Simulation summary

compound; space group; case; method; result
PdAl3; Cmcm, No. 63; (1 3 1)-oriented surface; PBEsol; specific surface energy 1.23 J/m^2
RbSc3Hf2N6; P-3m1, No. 164; -; r2SCAN; average volume per atom 12.9 A^3/atom